Computed values

one In atom filling a single Ti vacancy 4.0 Å beneath the Al-terminated (110) facet of Al3Ti; rev-vdW-DF2 (remark: this method missed its lab check on pure metals); ΔE for host + InH3(g) → host with In in place of one Ti + 3/2 H2(g) + Ti(s): 0.04 eV
uncovered (111) face of iridium, C atom (bonded to 3 H and C; C-C 1.51 Å) of intact adsorbed acetylacetone (enol), coverage 0.98 × 10¹⁴ cm⁻²; RPBE ΔSCF on r²SCAN+rVV10 geometries (remark: its lab check passed, but had no case like this); C 1s core-level binding energy (CLBE, Fermi-level reference, aligned to one measured peak): 284.16 eV
an isolated pair of neutral P and Se atoms, lowest electronic state found, head-on collision, by centre-of-mass energy; scalar-relativistic r²SCAN (remark: not checked against measurements); r_min(E = 1000 eV): 0.505 Å; r_min(E = 3000 eV): 0.3321 Å
gaseous Ta(NtBu)(NMe2)3, name: (tert-butylimido)tris(dimethylamido)tantalum; PBE0-D3(BJ)//ωB97X-D3(BJ) (remark: not checked against measurements); IP_vert: 6.96 eV; adiabatic ionization potential: 6.81 eV
copper cluster containing 5 atoms, supported on tungsten(110), lowest-energy geometry found, no chemical reaction with the support; RPBE (remark: the same calculation in r2SCAN+rVV10 missed its lab check); cluster binding energy per atom vs. separated adatoms on the surface (positive = bound): 0.14 eV; energy required to detach a single atom from the cluster onto the bare surface as an isolated adatom: 0.20 eV; per-atom energy with the bulk metal as zero: -0.17 eV; E_b = (E_slab + n E_atom − E_cluster/slab)/n: 3.21 eV; fragmentation energy, N → 3 + 2 atoms, both fragments adsorbed: 0.27 eV
slab model of the orthorhombic Pca21 ZrO2 (011) surface (free-standing, 8 cation layers), polar axis c, with 1 × (O²⁻ added on the positive face and O²⁻ taken off on the negative face) per 38 Å² cell; r²SCAN+rVV10 (remark: not checked against measurements; it may have no barrier to the lower form; only metastable; the k-mesh can miss a band edge); ionization energy I at the face with positive polarization charge: 6.94 eV; ionization potential (IP) of the negative polar face: 5.51 eV; electron affinity (EA) on the face with positive polarisation charge: 3.29 eV; EA of the negatively polarized surface: 1.85 eV; theoretical band gap (counting any surface states): 3.65 eV
O-deficient, Mg-doped monoclinic ZrO2 (P21/c), 3.12% of cation sites holding Mg and 1.56% of O sites empty for charge neutrality, on a (111) polar-phase template at -1% epitaxial strain, in its own energetically favored orientation, one Zr31MgO63 quasirandom configuration; r²SCAN+rVV10 (remark: the monoclinic phase is strongly distorted); average Bader charge of Mg: 1.77 e; average Bader charge of Zr: 2.69 e; average Bader charge of O: -1.35 e
first intermediate on the Si–N cleavage pathway for OH⁻ attack on the SiN_x model cluster Si(NH2)3-NHSiH3 in water, 3 further explicit waters, etchant at 1 mol/L, associative path; at this point: adduct; B3LYP-D4/C-PCM; internuclear distance of the scissile Si–N bond to the leaving group: 1.773 Å; silicon–oxygen distance in the new bond: 1.822 Å; angle subtended at the central atom by the added group and the leaving group: 90 degrees
the gas-phase dissociative electron attachment e⁻ + Mo(C6H6)(CO)3 → Mo(C6H6)(CO)2⁻ + CO; B2GP-PLYP-D3(BJ)//ωB97X-D3(BJ) (remark: not checked against measurements); thermochemical onset at 0 K: 1.01 eV
the reaction CH3C(CH3)OH* → CH3C(CH3)O* + H* on Ni(111); harmonic transition-state theory on RPBE//rev-vdW-DF2; log10 of the forward rate constant in s⁻¹ at 200 °C: 7.4; log10 of the forward rate constant in s⁻¹ at 300 °C: 8.4; log10 of the forward rate constant in s⁻¹ at 400 °C: 9.1; common logarithm of the rate constant of the back reaction in s⁻¹ per site, at 300 °C and unit coverages: 4.0
near-interfacial V_O in an amorphous HfO2/InGa3Zn2O8 bilayer, both layers amorphous, 0.1 Å into the amorphous HfO2 from interface 2, total charge +1, reaction: H in the O vacancy → the vacancy + H on a nearby anion; r2SCAN meta-GGA (remark: one path at one site in one model; not checked against measurements); activation energy of the forward reaction: 1.43 eV
CH2* → CH* + H* on C49 TiSi2(021) (Si-terminated, a < c < b setting); harmonic transition-state theory on optB88-vdW//rev-vdW-DF2 (remark: the same calculation in rev-vdW-DF2 missed its lab check on barriers); log10 of the forward rate constant in s⁻¹ at 200 °C: 5.4; log10 of the forward rate constant in s⁻¹ at 300 °C: 6.7; log10 of the forward rate constant in s⁻¹ at 400 °C: 7.7; common logarithm of the rate constant of the back reaction in s⁻¹ per site, at 300 °C and unit coverages: 3.4
4H-SiC, Au_Si, minimum-energy configuration at every charge state; HSE06 hybrid DFT (remark: not checked against measurements); (+1/0) charge transition level above the VBM at -1.5% hydrostatic volume change: 0.575 eV; (+1/0) charge transition level above the VBM at +1.5% hydrostatic volume change: 0.543 eV; ε(+1/0) − E_VBM at -2% biaxial (001) strain: 0.581 eV; defect level E(+1/0) − E_v in the most stable orientation, uniaxially stressed along [100] to -1% strain: 0.558 eV; defect level E(+1/0) − E_v in the most stable orientation, uniaxially stressed along [100] to +1% strain: 0.549 eV
low-density amorphous InGaZnO4 (4.75 g/cm³), In atom (bonded to 5 O at 2.05 to 2.19 Å), sample 1, generated by quenching, no defect introduced; r²SCAN with semicore states (remark: such values missed their lab check, which had only other elements; a learned potential made the glass); ¹¹⁵In NQCC (C_Q): 363 MHz
m-HfO2 (-111) slab in vacuum (P21/c, 5 cation layers), after adsorption of 1 HF per 44 Å² on each of the two surfaces; r²SCAN+rVV10 (remark: not checked against measurements; sensitive to the arrangement of H); average Bader charge per cation in cation layer 1 from the higher-E_vac surface: 2.66 e; average Bader charge per cation in cation layer 2 from the higher-E_vac surface: 2.66 e; average Bader charge per cation in cation layer 3 from the higher-E_vac surface: 2.65 e; average Bader charge per cation in cation layer 4 from the higher-E_vac surface: 2.66 e; average Bader charge per cation in cation layer 5 from the higher-E_vac surface: 2.66 e
SiH adlayer on the Rh(111) surface, surface cell area 1.01 nm²; RPBE//rev-vdW-DF2; E_form per adsorbate (mean, 15.9 nm⁻², reference states SiH4(g), H2(g)): -0.46 eV
single Li atom on unsupported 1H-phase WS2 monolayer with one W atom removed; RPBE on r²SCAN+rVV10 geometries (remark: the same calculation in r2SCAN+rVV10 missed its lab check); adsorption energy at the most stable site, relative to the isolated atom (positive = bound): 3.86 eV; E_TS − E_free atom for penetration through the sheet: -3.11 eV; energy at the most stable site relative to an adatom on the pristine sheet: -2.92 eV; ΔE_TS for passing through the sheet (ref. adatom on pristine sheet): -2.16 eV
gas-phase reaction Si(nBu)F3 → SiHF3 + C4H8, C4H8: 1-butene; ωB97M(2)//PBE0-D3(BJ) (remark: not checked against measurements); reaction enthalpy change, ΔH_rxn (298 K): 135.7 kJ/mol
loss of one H atom from adsorbed CH2N to the Al/Rh-terminated RhAl(110) surface, leaving HCN* and H*; harmonic transition-state theory on optB88-vdW//rev-vdW-DF2 (remark: the same calculation in rev-vdW-DF2 missed its lab check on barriers); log10 of the forward rate constant in s⁻¹ at 200 °C: 2.3; log10 of the forward rate constant in s⁻¹ at 300 °C: 4.3; log10 of the forward rate constant in s⁻¹ at 400 °C: 5.6; common logarithm of the rate constant of the back reaction in s⁻¹ per site, at 300 °C and unit coverages: 5.4
SiF3I on the Si-terminated (10-12) surface of TaSi2; r²SCAN+rVV10//rev-vdW-DF2 (remark: the same calculation in rev-vdW-DF2 missed its lab check); chemisorption or physisorption energy (negative if bound): -0.37 eV; formation energy ΔE_f with respect to gaseous HF, SiH4, HI and H2: -5.10 eV
a-InGaZnO (In:Ga:Zn = 1:1:2), Zn atom (neighbours O at 1.92, 1.93 and 1.97 Å; nearest metal Zn at 2.61 Å; 1.98 Å from the defect) at an O vacancy (charge +1; the missing O was bonded to 1 In, 1 Ga and 2 Zn; nearest metals Zn at 1.7 Å, Zn at 2.0 Å, In at 2.3 Å, Ga at 2.9 Å and Ga at 3.7 Å); HSE06 on r²SCAN geometries (remark: not checked against measurements; a learned potential made the glass; the isotropic part lacks core polarization; this form is never the stable one in HSE06); ⁶⁷Zn isotropic hyperfine parameter A_iso: 145 MHz; ⁶⁷Zn hyperfine coupling A_xx (smallest-magnitude principal value): 135 MHz; intermediate-magnitude principal value of the ⁶⁷Zn hyperfine tensor: 137 MHz; ⁶⁷Zn hyperfine principal value (largest in magnitude): 164 MHz
AlCpCl2 adsorbed on Al-terminated RuAl(100); optB88-vdW//rev-vdW-DF2 (remark: the same calculation in rev-vdW-DF2 missed its lab check on binding energies); adsorption Gibbs free energy ΔG_ads(T, p) at T = 200 °C and p = 10 Pa, harmonic approximation: -1.21 eV; adsorption Gibbs free energy ΔG_ads(T, p) at T = 300 °C and p = 10 Pa, harmonic approximation: -0.93 eV; adsorption Gibbs free energy ΔG_ads(T, p) at T = 400 °C and p = 10 Pa, harmonic approximation: -0.65 eV
Si(111) with a monolayer of H (one on each outermost Si atom), etch step (*Si)SiBr3 + HCl(g) → *SiH + SiBr3Cl(g) (HCl breaking the last Si-Si back bond), 1.15 nm² surface cell; r²SCAN+rVV10; newly formed Si–H bond distance in the product state: 1.50 Å
e + TaHCl2 → H + TaCl2+ + 2e (dissociative ionization, gas phase); r²SCAN-D4//ωB97X-D3(BJ) (remark: not checked against measurements); thermochemical onset at 0 K: 10.74 eV